DFT results

When the V-Ni-Ir compound VNi2Ir (I-4m2) is calculated with DFT-r2SCAN (remark: metallic, and in good metals electrons carry most of the heat), the bulk over shear modulus is 2.27, the longitudinal sound speed is 5.88 km/s, the transverse sound speed is 3.10 km/s, the mean sound speed is 3.47 km/s, the Debye temperature is 451 K and the minimum lattice thermal conductivity is 1.3 W/(m K). We ran DFT-r2SCAN on the Fe-Pd-Pt compound FePd2Pt (P4/mmm) (remark: metallic, and in good metals electrons carry most of the heat) and found that its bulk over shear modulus is 2.77, its longitudinal sound speed is 4.79 km/s, its transverse sound speed is 2.37 km/s, its mean sound speed is 2.66 km/s, its Debye temperature is 325 K and its minimum lattice thermal conductivity is 0.89 W/(m K).